{"compound": "C12H8Br2HgN4", "space_group": "P-1, triclinic", "method": "r2SCAN+rVV10", "mean Bader atomic volume of mercury [Å^3]": 24.1, "mean Bader atomic volume of carbon [Å^3]": 10.2, "mean Bader atomic volume of nitrogen [Å^3]": 18.4, "mean Bader atomic volume of hydrogen [Å^3]": 6.1, "mean Bader atomic volume of bromine [Å^3]": 39.7}
{"compound": "Sc2Pd2Al3", "space_group": "C2/m, monoclinic", "method": "DFT-r2SCAN", "mean Bader atomic volume of scandium [Å^3]": 11.9, "mean Bader atomic volume of palladium [Å^3]": 29.6, "mean Bader atomic volume of aluminum [Å^3]": 13.1}
{"compound": "Bi2RhS4Cl", "space_group": "C2/m, monoclinic", "method": "r2SCAN+rVV10", "mean Bader atomic volume of bismuth [Å^3]": 21.5, "mean Bader atomic volume of rhodium [Å^3]": 14.5, "mean Bader atomic volume of sulfur [Å^3]": 23.2, "mean Bader atomic volume of chlorine [Å^3]": 26.8}
{"compound": "Sb3AsS6", "space_group": "P21/m, monoclinic", "method": "r2SCAN+rVV10", "mean Bader atomic volume of antimony [Å^3]": 22.3, "mean Bader atomic volume of arsenic [Å^3]": 18.8, "mean Bader atomic volume of sulfur [Å^3]": 26.9}